Task: estimate the r2SCAN+rVV10 result for Ga-doped polar orthorhombic ZrO<sub>2</sub> (Pca2₁) with Ga on 6.25% of cation sites and charge-compensating vacancies on 1.56% of O sites ((001) film at +1% biaxial strain, one quasi-random Zr30Ga2O63 cell, uniform polarization reversal with the polar and spacer layers swapping roles).
Answer: volume per cation site (TS) 34.32 Å^3 and calculated energy band gap (at the transition state) 4.04 eV

Task: estimate the r2SCAN+rVV10 result for Y-doped polar orthorhombic Hf<sub>0.5</sub>Zr<sub>0.5</sub>O<sub>2</sub> (Pca2₁) with Y on 12.5% of cation sites and charge-compensating vacancies on 3.12% of O sites (clamped to the polar phase's (001) plane at 0% biaxial strain, in its own lowest orientation, one quasi-random Hf14Zr14Y4O62 cell).
Answer: unit-cell volume per cation site 34.21 Å^3 and mean biaxial stress (tension positive) 0.0 GPa

Task: estimate the r2SCAN+rVV10 result for wurtzite AlN with Si on 6.25% of the cation sites and compensating vacancies on 2.08% of the cation sites ((0001) film at -3% biaxial strain, one quasi-random Al44Si3N48 cell, uniform polarization reversal through the layered hexagonal structure).
Answer: volume per cation site (TS) 18.24 Å^3, axial ratio c/a at the transition state 1.557 and calculated energy band gap (at the transition state) 4.03 eV

Task: estimate the r2SCAN+rVV10 result for Pca2₁ ZrO<sub>2</sub> with Al on 3.12% and V on 3.12% of the cation sites (stress-free, one quasi-random Zr30AlVO64 cell, uniform polarization reversal with oxygen crossing the cation planes, through Pbcm).
Answer: volume per cation site (TS) 32.71 Å^3 and calculated energy band gap (at the transition state) 1.98 eV